At the HSE level, SrMg2CuGa (space group I4mm) shows a N(E) within ~0.2 eV of EF of 0.567 states/eV per atom.
At the vdW-DF3-opt2 level, Sc2ZrAuCu2Al3 (space group Amm2) shows a N(E) within ~0.2 eV of EF of 0.677 states/eV per atom.
According to HISS+SOC, Zr2PtPdSi2 (space group P-6m2) has a N(E) within ~0.2 eV of EF of 0.553 states/eV per atom.
At the AM05 level, TiNbCN (space group P-3m1) shows a N(E) within ~0.2 eV of EF of 0.378 states/eV per atom.
At the r2SCAN-L level, HfTa3P4 (space group Pm-3m) (remark: doubtful) shows a N(E) within ~0.2 eV of EF of 0.724 states/eV per atom.
At the HSEsol+SOC level, V6GaSb (space group Pm-3) (on the lattice of V6SnSb) shows a N(E) within ~0.2 eV of EF of 0.952 states/eV per atom.
At the r²SCAN level, YCoBN (space group P4/nmm) shows a N(E) within ~0.2 eV of EF of 0.245 states/eV per atom.
At the HSE level, Au4Pd3 (space group I4/mmm) (on the lattice of Au4Cu3) shows a N(E) within ~0.2 eV of EF of 0.358 states/eV per atom.
At the r²SCAN level, copper(I) phosphide (space group P6322) shows a N(E) within ~0.2 eV of EF of 0.329 states/eV per atom.
At the HSE level, NiAlSn (space group F-43m) shows a N(E) within ~0.2 eV of EF of 0.269 states/eV per atom, an average vF of 11.97 10⁵ m/s, a VRH shear modulus G of 54.39 GPa, a VRH-averaged elastic modulus E of 141.4 GPa, an elastic constant C11 of 191.5 GPa and an elastic constant C12 of 81.18 GPa.
At the BLYP level, Ta3Mn (space group P4/mmm) shows a N(E) within ~0.2 eV of EF of 1.045 states/eV per atom and an average vF of 4.384 10⁵ m/s.
According to OFR2, CdSnAsSb (space group R3m) (+4.5% uniaxial strain along [0001], other dimensions held) has a N(E) within ~0.2 eV of EF of 0.076 states/eV per atom, a strain energy of 11.84 meV atom⁻¹ and a uniaxial stress σ (positive in tension) of 2.940 GPa.